DFT results

We ran LAK ΔSCF on r2SCAN geometries on an O atom (of a hydroxyl; neighbours Ga at 1.94 Å (which has 5 O), In at 2.26 Å (7 O); H at 0.975 Å; 0.97 Å from the defect) at interstitial H (charge -1; as a hydroxyl; nearest metals Ga at 2.4 Å, In at 2.6 Å, Zn at 2.7 Å, In at 2.7 Å and In at 2.9 Å) in amorphous In-Ga-Zn oxide (In:Ga:Zn = 3:1:2) (remark: a learned potential made the glass; metals trap two of the electrons, and in HSE06 such forms are almost never as stable as charge +1; includes a lasting rearrangement of the glass; without the cell's charged background, about 0.2 eV higher per unit of positive charge) and found that its core-level O 1s binding-energy shift (relative to its element's mean in the defect-free film) is 1.57 eV. We ran PBE0-D3(BJ)//ωB97X-D3(BJ) on gaseous HfF4(NHMe2) (name: (dimethylamine)tetrafluorohafnium) (remark: not checked against measurements; the ion is at best metastable; a dipole-bound anion wouldn't show in this basis) and found that its adiabatic electron affinity is -0.26 eV. We ran r2SCAN+rVV10 on a polar o-phase (Pca21) HfO2 (011) film with 8 layers of metal ions and vacuum on both sides (polar axis along c, 1×2 supercell, 1 O²⁻ transferred from the negative to the positive surface per 74 Å²) (remark: not checked against measurements) and found that its mean cation Bader charge in cation layer 7 (counted from the polarization's positive face) is 2.65 e and its mean cation Bader charge in cation layer 8 (counted from the polarization's positive face) is 2.59 e. We ran HSE06 on interstitial O atom in the vicinity of the a-HfO2/a-InGaZnO4 interface (1.8 Å into the amorphous HfO2 from interface 1, bonded to 3 Hf at charge +2, bonded to 1 Ga + 2 Hf + 1 In at charge -2) (remark: one site in one model; the defect moves or rebonds away from this site) and found that its net spin moment (charge state 0) is 0.00 μB, its length of the O atom's shortest bond, to Hf (charge state 0) is 2.076 Å and its intrinsic atomic orbital (IAO) charge of the O atom (charge state 0) is -0.80 e.